DFT results

| Crystal | Space group | Functional | Remark | Result | lab value |
|---|---|---|---|---|---|
| BaAcSbTe | R3m | HSE06 | - | theoretical minimum direct energy gap 1.35 eV; theoretical E_gap with SO coupling 0.79 eV; theoretical SOC-corrected minimum direct gap 1.17 eV | - |
| BaPdO3 | R-3m | HSE06 | - | theoretical minimum direct energy gap 2.24 eV; theoretical E_gap with SO coupling 1.97 eV | - |
| Li4AlIrO6 | C2 | HSE06 | - | theoretical minimum direct energy gap 1.17 eV | - |
| CsNiScF6 | Imma | HSE06 | - | theoretical minimum direct energy gap 6.20 eV | - |
| 2H-SiC | P63mc | HSE06 | - | theoretical minimum direct energy gap 5.06 eV; theoretical E_gap with SO coupling 3.16 eV | band gap = 3.2 eV (2H); SiC (3C, F-43m): smallest direct gap = 5.8 eV (X5v-X1c critical point transition, assigned with band calculation, reflectivity) |
| Na2AmO2(BO3) | Cmcm | HSE06 | - | theoretical minimum direct energy gap 2.58 eV | - |
| Fe2Si2O7 | P2_1/c | HSE06 | - | theoretical minimum direct energy gap 4.23 eV | - |
| PrTbH2Br4 | P-6m2 | HSE06 | 4f levels left out | theoretical minimum direct energy gap 4.49 eV | - |
| Sn3SbF9 | Pbcm | HSE06 | - | theoretical minimum direct energy gap 4.52 eV; theoretical E_gap with SO coupling 4.49 eV; theoretical SOC-corrected minimum direct gap 4.49 eV | - |
| CuHgSI | Pna2_1 | r2SCAN+rVV10 | - | theoretical minimum direct energy gap 0.94 eV; theoretical E_gap with SO coupling 0.93 eV | - |
| C10H11N3OS | P-1 | HSE06 | - | theoretical minimum direct energy gap 3.69 eV; theoretical E_gap with SO coupling 3.65 eV | - |
| Cs3LaNp2Se6 | C2/m | HSE06 | - | theoretical minimum direct energy gap 1.84 eV | - |